CaNi4Ga6 in P-6m2
functional: AM05
theoretical band gap: 0.00 eV

Cu8Pd in No. 139, (100) face, 3.8 Å thick
functional: DFT-HSE06
theoretical band gap: 0.00 eV

Ca4H7F in No. 215
functional: TM
formation energy: -1.04 eV/atom

ZnGeO3 in Pnma, (100) surface, 7.6 Å film
functional: vdW-DF-C09
remark: doubtful: it includes the strain energy of another functional's geometry
surface energy: 1.65 J/m2

UScCsSe5 in No. 63, neutral selenium vacancy defect (5-fold site), supercell of 32 atoms
functional: DFT-PBEsol
largest shift of a host atom: 1.143 Å

ZnMgO2 in No. 129
functional: DFT (LDA)
theoretical widest gap near the Fermi level: 1.866 eV
theoretical gap between filled and empty levels: 1.866 eV
experimental value: Mg0.5Zn0.5O (alloy): band gap = 4.5 eV (film, metastable solid solution)

RuY2Ca, (110) surface slab, approximately 10 Å thick, indexed in the ordered unit cell, with Mg on the outermost Ca sites
functional: DFT-PBEsol
work function: 3.37 eV

Al2InScN4 in No. 156, neutral aluminum vacancy defect (site 3 of 4), supercell of 48 atoms
functional: DFT-PBEsol
remark: doubtful: the moment doesn't fit the electron count, so bands are partly filled on this k-mesh
net spin moment of the cell: 2.774 μB
largest spin moment on one atom: 0.538 μB